added Zn atom in a-Al₂SiO₅, net charge +2, Fermi energy at midgap, cell average over ground-state sites
functional: PBEsol on r²SCAN geometries
remark: not checked against measurements; a learned potential made the glass
solution energy referenced to bulk Zn: 0.64 eV
solution energy relative to a free zinc atom: -0.95 eV

trigonal V₂N (P3̄1m), Co_V center, chemical potentials bounded by the elemental phases or spontaneous vacancy formation, competing compounds not considered
functional: r²SCAN
remark: not checked against measurements
solution energy of Co under V-rich conditions, relative to bulk Co: 2.12 eV
solution energy of Co under N-rich conditions, relative to bulk Co: 0.48 eV

hexagonal V₂AlC (P6₃/mmc), Coᵢ center
functional: optB86b-vdW on r²SCAN geometries
remark: not checked against measurements
solution energy of Co relative to bulk Co: 1.98 eV

trigonal W₂C (P3̄1m), Si_W center, chemical potentials bounded by the elemental phases or spontaneous vacancy formation, competing compounds not considered
functional: optB86b-vdW on r²SCAN geometries
remark: not checked against measurements
solution energy of Si under W-rich conditions, relative to bulk Si: 1.86 eV
solution energy of Si under C-rich conditions, relative to bulk Si: 1.78 eV

hexagonal Ti₅Si₃ (P6₃/mcm), Ag_Ti center, energetically preferred site among the inequivalent ones
functional: optB86b-vdW on r²SCAN geometries
remark: not checked against measurements
Ag impurity formation energy, referenced to bulk Ag and bulk Ti: 1.79 eV

amorphous ZrO₂ network, one H2 molecule, deepest energy well in a single cell, centered 2.21 Å from the closest atom of the undisturbed matrix, with a closest contact of 2.28 Å between H and O
functional: r²SCAN on r²SCAN+rVV10 geometries
remark: not checked against measurements; a learned potential made the glass; bonds of the glass change; for the intact gas, which may also react with the glass
E_sol (vs. free gas, < 0 if bound): 0.39 eV

cubic TiC (Fm3̄m), Pt_C center
functional: PBEsol on r²SCAN geometries
remark: not checked against measurements
dissolution energy of Pt with bulk Pt and diamond as reference states: 4.89 eV

cubic RuAl (Pm3̄m), Au_Ru center, chemical potentials bounded by the elemental phases or spontaneous vacancy formation, competing compounds not considered
functional: RPBE on r²SCAN geometries
remark: not checked against measurements
solution energy of Au under Ru-rich conditions, relative to bulk Au: -0.12 eV
solution energy of Au under Al-rich conditions, relative to bulk Au: -1.39 eV

tetragonal TiAl₃ (I4/mmm), Ir_Al center, most favorable crystallographically distinct site, rich conditions limited only by the pure elements or spontaneous vacancies, no other intermetallics or compounds included
functional: optB86b-vdW on r²SCAN geometries
remark: not checked against measurements
solution energy of Ir under Ti-rich conditions, relative to bulk Ir: -0.88 eV
solution energy of Ir under Al-rich conditions, relative to bulk Ir: -0.35 eV

extra Zn atom in amorphous sp²-bonded BN, net charge +2, Fermi energy at midgap, cell average over ground-state sites
functional: PBEsol on r²SCAN geometries
remark: not checked against measurements; the glass is a bond-switching model; the glass settled further in some cells
solution energy referenced to bulk Zn: 1.47 eV
solution energy relative to a free zinc atom: -0.11 eV

glassy SiO₂ of low density, one NH3 molecule, deepest energy well in a single cell, centered 2.32 Å from the closest atom of the undisturbed matrix, with a closest contact of 1.94 Å between H and O
functional: r²SCAN on r²SCAN+rVV10 geometries
remark: not checked against measurements; the glass is a bond-switching model
E_sol (vs. free gas, < 0 if bound): -0.48 eV

orthorhombic MoN (Pnma), Agᵢ center
functional: RPBE on r²SCAN geometries
remark: not checked against measurements; the perfect host can distort, which makes this less sure; it pushes an atom of N off its site
solution energy of Ag relative to bulk Ag: 9.17 eV